DFT (PBEsol) gives the band of the bend of CH bonded to two C (mixed with the C-C stretch of CH bonded to two C; the 3rd highest in wavenumber of 7 such; one mode per cell) at the reacting site after the step O-H* + SiPh(OMe)3 → O-SiPh(OMe)2* + MeOH on (101)-oriented alpha-cristobalite SiO2 with 4.9 Q3 Si-OH surface sites per nm² (slab model with a cell area of 1.6 nm²) (remark: not checked against measurements; the product may have lower forms; rough, from few k-points) an infrared intensity (per cell, summed over both in-plane directions) of 10 km/mol.
DFT (PBEsol) predicts that the band of the bend of SiH bonded to Ge and two Si (2 modes per cell) at the reacting site after the step SiH4(g) → SiH3* + H* (at two bonded surface atoms (bare Ge and bare Ge)) on H-terminated Si(110) (apart from the reaction site) (slab model with a cell area of 1.3 nm²) (remark: not checked against measurements; the product may have lower forms; rough, from few k-points) has an infrared intensity (per cell, summed over both in-plane directions) of 550 km/mol.